r²SCAN gives Ba₃Fe₂SnO₉ (P4/mmm) a density of states within about 0.4 eV of the Fermi level of 0.123 states/eV per atom, a spin polarisation near the Fermi level of 50.26 % and a largest spin moment on one atom of 3.394 μB.